First-principles data

| formula | space group | case | method | remark | result | expt. |
|---|---|---|---|---|---|---|
| Ti2Mn3Al | P4/mmm, #123 | - | r²SCAN with spin–orbit coupling | - | orbital moments (spins along a, Ti) -0.012 μB | - |
| Sr3Ce2UN6 | C2/m | - | HSE06 | - | computed band gap 0.50 eV | - |
| Ba3Sb2O | Pbam, #55 | C-on-O substitution, in the growth limit that most favours this defect | r²SCAN+rVV10 with HSE06 band edges | further charges may be stable | formation energy with Fermi level at valence band top (charge 0) 4.21 eV | - |
| Rh2AsO6 | Pnnm | - | HSE06 | - | computed band gap 0.30 eV | - |
| KNb3O8 (potassium triniobate) | Cmcm, #63 | F-on-O substitution, Wyckoff site 8f, x = 0, y = 0.43, z = 0.56, optimal growth conditions for forming this defect | r²SCAN with HSE06 band edges | further charges may be stable | formation energy with Fermi level at valence band top (charge +1) -3.20 eV; formation energy with Fermi level at valence band top (charge 0) 0.58 eV | - |
| Fe3Rh | P4/mmm, #123 | - | r²SCAN with spin–orbit coupling | - | orbital moments (spins along c, Rh) 0.060 μB; orbital moments (spins along a, Rh) 0.056 μB | - |
| MoO(SO4) | P-1, #2 | T = 300 K | r²SCAN+U | - | frequency below which heat is carried in 100 nm grains (50%) 72 cm-1; frequency below which heat is carried in 100 nm grains (90%) 215 cm-1 | - |
| AgIn5Se8 | P-42m, #111 | - | HSE06 with spin–orbit coupling | - | undoped conductivity over relaxation time (600 K) 0.00010 ×10¹⁸ per Ω m s | - |
| rocksalt europium telluride | Fm-3m, #225 | - | r²SCAN+U | - | Curie Weiss temperature -12 K | Curie-Weiss temperature = -6 K |
| AcMgOsO6 | P312 | - | r²SCAN | - | field gradient Vzz (Os) -29.7 ×10²¹ V/m²; field gradient's asymmetry (Os) 0.00; quadrupole coupling size (Os) 618 MHz; highest NQR line (Os) 309 MHz | - |
| Mg4P6ON12 | I-43m | at 600 K | r²SCAN | - | lattice thermal conductivity 17 W/(m K); lattice thermal conductivity in 100 nm grains 8.9 W/(m K); lattice thermal diffusivity 5.7 mm²/s | - |
| MoSeS (molybdenum sulfide selenide) | P-3m1, #164 | - | HSE06 with spin–orbit coupling | - | undoped Seebeck coefficient (600 K) -225 μV/K | - |
| Rb3Au2I | I4/mmm | 197Au Mössbauer spectrum | r²SCAN | - | quadrupole splitting (Au) 0.02 mm/s; field gradient Vzz (Au) 0.22 ×10²¹ V/m²; field gradient's asymmetry (Au) 0.00 | - |
| Co4As3S5 | R3, #146 | - | r²SCAN with spin–orbit coupling | - | magnetic anisotropy constant 0.10 MJ/m³; magnetic anisotropy energy 0.037 meV per magnetic atom | - |
| hafnium trisulfide/bismuth oxyiodide bilayer | - | - | r²SCAN+rVV10 with HSE06 band edges | - | electron barrier from the lower sheet into the upper 0.222 eV | - |
| amorphous Al18.18O63.64Zr18.18 | - | Ag interstitial, mean across sites | HSE06 | this method failed its lab check; a learned potential made the glass | transition level above valence band (+3/+2) 0.99 eV; transition level below conduction band (+3/+2) 4.28 eV; transition level above valence band (+2/+1) 0.63 eV; transition level below conduction band (+2/+1) 4.64 eV; transition level above valence band (+1/0) 4.23 eV; transition level below conduction band (+1/0) 1.04 eV | - |
| Mn3RhPt4 | Cmmm | - | r²SCAN with spin–orbit coupling | - | orbital moments (spins along a, Rh) 0.034 μB; orbital moments (spins along c, Rh) -0.003 μB | - |
| IrGa2 | Cmcm, #63 | - | r²SCAN with spin–orbit coupling | The undoped crystal's own electrons and holes change the coefficient by 10 μV/K or more up to 10²¹ per cm³ at 300 K, up to 10²¹ at 600 K and up to 10²¹ at 900 K, and the second set's often at heavier doping and lower temperature too. Those values hang on the overlap, and on giving electrons and holes the same relaxation time. HSE06 gives these bands no gap | undoped Seebeck coefficient (c, 300 K) 0 μV/K; undoped Seebeck coefficient (c, 600 K) 0 μV/K | - |
| Ba4PtTi2O10 | Cmce, #64 | K-on-Ba substitution, Wyckoff site 8f, x = 0, y = 0.23, z = 0.1, optimal growth conditions for forming this defect | r²SCAN with HSE06 band edges | further charges may be stable | formation energy with Fermi level in mid gap -0.32 eV | - |
| Mg2CdTe3 | Cc, #9 | - | r²SCAN+rVV10 | - | rms displacement at 298 K (Mg, a) 0.143 Å; rms displacement at 298 K (Mg, b) 0.142 Å; rms displacement at 298 K (Mg, c) 0.143 Å; rms displacement at 298 K (Cd, a) 0.152 Å; rms displacement at 298 K (Cd, b) 0.152 Å; rms displacement at 298 K (Cd, c) 0.152 Å | - |
| Y5CoRh4 | P4/mmm | - | r²SCAN with spin–orbit coupling | - | magnetic anisotropy constant -0.044 MJ/m³; magnetic anisotropy energy -0.054 meV per magnetic atom | - |
| ZnBeGe2N4 | I-4 | Al on Ge's site, site 2d at 0 0.5 0.75, in equilibrium with the phases into which the crystal would decompose | r²SCAN with HSE06 band edges | further charges may be stable | formation energy with Fermi level in mid gap 0.73 eV | - |
| ZrOsP | Pnma, #62 | - | r²SCAN | - | quadrupole coupling size (Os) 155 MHz; highest NQR line (Os) 78.1 MHz; field gradient's asymmetry (P) 0.11 | - |
| Ca2IrAuC | P4/mmm | - | r²SCAN | - | quadrupole coupling size (Ir) 1832 MHz; highest NQR line (Ir) 916 MHz; field gradient Vzz (Au) 5.42 ×10²¹ V/m²; field gradient's asymmetry (Au) 0.00; quadrupole coupling size (Au) 71.7 MHz; highest NQR line (Au) 35.8 MHz | - |